First-principles data

compound & case & method & remark & result \\
\hline
WO$_{2}$Cl on Si-terminated tetragonal WSi$_{2}$(112) in the presence of preadsorbed oxygen (12.9 × 10¹⁴ atoms/cm²) & in-plane cell area 1.24 nm² & rev-vdW-DF2 & the surface itself rearranges; the layer rearranges into a higher form than its reference, and a lower one may exist; may include a further rebuilding of the surface & sum of net atomic Bader charges over the adsorbate -1.79 e; ΔWF on adsorption 0.18 eV; top harmonic vibrational frequency of the adsorbed species 697 1/cm \\
Al(acac)Cl$_{2}$ adsorbed on the Al termination of Ni$_{2}$Al$_{3}$(10$\bar{1}$1) & acac: acetylacetonate & rev-vdW-DF2 & this method missed its lab check on binding energies & harmonic Gibbs free energy of adsorption at 10 Pa and 200 °C -1.34 eV; harmonic Gibbs free energy of adsorption at 10 Pa and 300 °C -1.03 eV; harmonic Gibbs free energy of adsorption at 10 Pa and 400 °C -0.71 eV \\